Q: What does r²SCAN give for MnPdTiSe4 (space group Cm, #8)?
A: The average on-site force constant of Mn is 74 N/m, the average on-site force constant of Pd is 83 N/m, the average on-site force constant of Ti is 127 N/m and the average on-site force constant of Se is 102 N/m.

Q: What does r²SCAN give for Ca2MnAs2 (space group Cmc21)?
A: The average on-site force constant of Ca is 75 N/m, the average on-site force constant of Mn is 99 N/m and the average on-site force constant of As is 104 N/m.

Task: estimate the r2SCAN+U result for Co2FeF6 (space group P4_2/mnm, #136).
Answer: average on-site force constant of Co 208 N/m, average on-site force constant of Fe 194 N/m and average on-site force constant of F 113 N/m

Q: What does r2SCAN+rVV10 give for TlHgCl3 (space group Pnma, #62)?
A: The average on-site force constant of Tl is 24 N/m, the average on-site force constant of Hg is 97 N/m and the average on-site force constant of Cl is 52 N/m.

Task: estimate the r²SCAN result for Na2ZnS2 (space group Ibam, #72).
Answer: average on-site force constant of Na 32 N/m, average on-site force constant of Zn 111 N/m and average on-site force constant of S 97 N/m

Q: What does r²SCAN give for Dy3CuGeS7 (space group P6_3, #173)?
A: The average on-site force constant of Dy is 115 N/m, the average on-site force constant of Cu is 111 N/m, the average on-site force constant of Ge is 273 N/m and the average on-site force constant of S is 136 N/m.

Task: estimate the r2SCAN+U result for Ni2NbBO6 (space group Pnma, #62).
Answer: average on-site force constant of Ni 206 N/m, average on-site force constant of Nb 554 N/m, average on-site force constant of B 440 N/m and average on-site force constant of O 277 N/m

Task: estimate the r2SCAN+U result for CaLa2VO6 (space group P2_1/c, #14).
Answer: average on-site force constant of Ca 191 N/m, average on-site force constant of La 177 N/m, average on-site force constant of V 331 N/m and average on-site force constant of O 153 N/m

Q: What does r2SCAN+U give for NiTeO4 (space group P2_1/c, #14)?
A: The average on-site force constant of Ni is 199 N/m, the average on-site force constant of Te is 691 N/m and the average on-site force constant of O is 246 N/m.

Q: What does r2SCAN+U give for MgWF6 (space group R-3, #148)?
A: The average on-site force constant of Mg is 183 N/m, the average on-site force constant of W is 634 N/m and the average on-site force constant of F is 129 N/m.

Task: estimate the r²SCAN result for CuGa3P2Se2 (space group P-4m2, #115).
Answer: average on-site force constant of Cu 70 N/m, average on-site force constant of Ga 161 N/m, average on-site force constant of P 200 N/m and average on-site force constant of Se 150 N/m

Q: What does r²SCAN give for zinc hexafluorostannate (space group R-3, #148)?
A: The average on-site force constant of Zn is 174 N/m, the average on-site force constant of Sn is 560 N/m and the average on-site force constant of F is 138 N/m.

Task: estimate the r2SCAN+rVV10 result for α-gallium germanium telluride.
Answer: average on-site force constant of Ga 137 N/m, average on-site force constant of Ge 182 N/m and average on-site force constant of Te 113 N/m

Task: estimate the r²SCAN result for lithium hexahydridoplatinate(IV) (space group Fm-3m, #225).
Answer: average on-site force constant of Li 22 N/m, average on-site force constant of Pt 592 N/m and average on-site force constant of H 105 N/m

Task: estimate the r²SCAN result for ZnSnO2 (space group C2/m).
Answer: average on-site force constant of Zn 162 N/m, average on-site force constant of Sn 172 N/m and average on-site force constant of O 162 N/m

Task: estimate the r²SCAN result for Ba3ScIrO6 (space group R-3c, #167).
Answer: average on-site force constant of Ba 114 N/m, average on-site force constant of Sc 249 N/m, average on-site force constant of Ir 513 N/m and average on-site force constant of O 155 N/m

Task: estimate the r²SCAN result for TmNbO4 (space group C2/c).
Answer: average on-site force constant of Tm 219 N/m, average on-site force constant of Nb 598 N/m and average on-site force constant of O 229 N/m

Task: estimate the r²SCAN result for RbBa2(N3)5 (space group P2/c, #13).
Answer: average on-site force constant of Rb 32 N/m, average on-site force constant of Ba 79 N/m and average on-site force constant of N 688 N/m

Q: What does r2SCAN+rVV10 give for lanthanum(III) selenide (space group Pnma, #62)?
A: The average on-site force constant of La is 111 N/m and the average on-site force constant of Se is 86 N/m.

Q: What does r²SCAN give for pseudocubic Si3P4 (space group P-43m, #215)?
A: The average on-site force constant of Si is 228 N/m and the average on-site force constant of P is 188 N/m.

Task: estimate the r²SCAN result for InGa3N4 (space group P3m1, #156).
Answer: average on-site force constant of In 312 N/m, average on-site force constant of Ga 272 N/m and average on-site force constant of N 275 N/m

Q: What does r2SCAN+rVV10 give for MgCdZn2Se4 (space group I-42m, #121)?
A: The average on-site force constant of Mg is 106 N/m, the average on-site force constant of Cd is 97 N/m, the average on-site force constant of Zn is 94 N/m and the average on-site force constant of Se is 129 N/m.

Task: estimate the r2SCAN+U result for Sr2MnSi2O7 (space group P-421m).
Answer: average on-site force constant of Sr 103 N/m, average on-site force constant of Mn 196 N/m, average on-site force constant of Si 750 N/m and average on-site force constant of O 287 N/m

Task: estimate the r²SCAN result for BaMg4Ge3 (space group P4/mmm, #123).
Answer: average on-site force constant of Ba 65 N/m, average on-site force constant of Mg 71 N/m and average on-site force constant of Ge 97 N/m

Task: estimate the r²SCAN result for olivine Er2ZnS4.
Answer: average on-site force constant of Er 133 N/m, average on-site force constant of Zn 107 N/m and average on-site force constant of S 121 N/m

Q: What does r2SCAN+U+rVV10 give for FeC2O4·2H2O (space group C2/c, #15)?
A: The average on-site force constant of Fe is 182 N/m, the average on-site force constant of H is 256 N/m, the average on-site force constant of C is 879 N/m and the average on-site force constant of O is 476 N/m.

Q: What does r²SCAN give for Ca3C3Se (space group P-6m2, #187)?
A: The average on-site force constant of Ca is 99 N/m, the average on-site force constant of C is 432 N/m and the average on-site force constant of Se is 85 N/m.

Task: estimate the r²SCAN result for Ni3Cu (space group P4/mmm, #123).
Answer: average on-site force constant of Ni 163 N/m and average on-site force constant of Cu 146 N/m

Q: What does r²SCAN give for SrNb5O8 (space group P4/m, #83)?
A: The average on-site force constant of Sr is 41 N/m, the average on-site force constant of Nb is 342 N/m and the average on-site force constant of O is 191 N/m.

Q: What does r2SCAN+U give for iron(III) tantalate (space group Pbcn, #60)?
A: The average on-site force constant of Fe is 211 N/m, the average on-site force constant of Ta is 505 N/m and the average on-site force constant of O is 227 N/m.

Task: estimate the r2SCAN+U result for lithium iron hydroxyphosphate (space group P-1, #2).
Answer: average on-site force constant of Li 58 N/m, average on-site force constant of Fe 267 N/m, average on-site force constant of H 259 N/m, average on-site force constant of P 990 N/m and average on-site force constant of O 349 N/m

Task: estimate the r²SCAN result for Sr2CuCrO3S (space group P4/nmm, #129).
Answer: average on-site force constant of Sr 120 N/m, average on-site force constant of Cu 38 N/m, average on-site force constant of Cr 345 N/m, average on-site force constant of O 170 N/m and average on-site force constant of S 104 N/m